Simulation summary

| crystal | space group | system | method | remark | result | experimental value |
|---|---|---|---|---|---|---|
| Au2Al | - | (001)-oriented film, ≈11 Å thick, Au → Zn substitution at the outermost Au sites | DFT (PBEsol) | - | WF 4.14 eV | - |
| CoPdNi4 | P3m1, #156 | (11-20) surface plane, 5.1-Å-thick slab | HSEsol | - | calculated bandgap energy 0.00 eV | - |
| Ti2NiAl3 | - | (10-10)-oriented film, thickness: approx. 9 Å, indexing: ordered cell, substitution: Cu for outermost Al | hybrid DFT (HSE06) | - | net magnetic moment μ 0.53 Bohr magnetons per atom | - |
| PtTe2 | P-3m1, #164 | zinc at the platinum position, on 1 of 9 sublattice sites | DFT (r2SCAN) | - | substitution energy 0.98 eV | - |
| Ta2Pt | I4/mmm, #139 | (001) surface plane, 12.7-Å-thick slab | DFT (r2SCAN) | - | average DOS within approximately ±0.2 eV of the Fermi level 1.046 states/eV per atom | - |
| rhombohedral LaGaO3 | R-3c | Ta substituting for La, 1 in 8 | r²SCAN+rVV10 | doubtful: the result may have an error that comes from the set-up or the analysis | maximum site-projected spin moment 0.975 Bohr magnetons | - |
| In5AlP5Sb | P3m1, #156 | silicon at the phosphorus position (site 2 of 5), on 1 of 15 sublattice sites | DFT (PBEsol) | - | substitution energy 1.45 eV | - |
| MAX-phase V2GaC | - | iron at the vanadium position, dopant: Fe, 25% | DFT (r2SCAN) | - | cell parameter a 2.919 angstrom; c lattice constant 12.51 angstrom; mean distance between the dopant and its 3 nearest neighbours 1.973 angstrom; change in average atomic volume -2.090 % | - |
| Zr2Cu2GeSiSb2 | P-4m2, #115 | - | TASK | - | average DOS within approximately ±0.4 eV of the Fermi level 0.192 states/eV per atom | - |
| Pd6CdGa | P-6m2 | - | DFT (PBEsol) | doubtful: the cell and its end members may not have kept one structure | ΔE_mix vs. P63/mmc Pd3Cd and P63/mmc Pd3Ga 16.42 meV per atom | - |
| InGa5Al2N8 | C222, #21 | phosphorus at the nitrogen position (next to 1 Al, 2 Ga and 1 In), on 1 of 16 sublattice sites | DFT (PBEsol) | - | substitution energy 2.36 eV | - |
| WNi3Zn2 | P4/mmm | (101) surface, 12.9 Å film | r²SCAN+rVV10 | - | WF 4.57 eV | - |
| NbMo2SSe5 | Cm | - | r²SCAN+D3(BJ) | - | average DOS within approximately ±0.4 eV of the Fermi level 0.340 states/eV per atom | - |
| LaYPS | R3m, #160 | (11-20) surface plane, 6.1-Å-thick slab | hybrid DFT (HSE06) | - | average DOS within approximately ±0.2 eV of the Fermi level 0.316 states/eV per atom | - |
| zinc-blende AlAs | F-43m | - | hybrid DFT (HSE06) | - | calculated maximum bandgap in the neighbourhood of the Fermi energy 2.094 eV; calculated occupied-unoccupied gap 2.094 eV | band gap 2.16 eV (298 K) |
| Ca3Pd2In3Ge | P-62m, #189 | (10-10) surface plane, 13.1-Å-thick slab | vdW-DF-cx | doubtful: it includes the strain energy of another functional's geometry | surface energy per unit area 1.08 J/m^2 | - |